Calculated properties

Calculations on a free-standing ZrO2 slab (parent phase: polar orthorhombic Pca21, orientation: (111), cation layers: 5) (polar axis c, with 2 × (OH⁻ added on the positive face and H⁺ added on the negative face) per 46 Å² cell) with r2SCAN on r2SCAN+rVV10 geometries (remark: not checked against measurements) yield a ΔE_bulk of the parent phase relative to the m-phase (P21/c) of 50.0 meV per cation.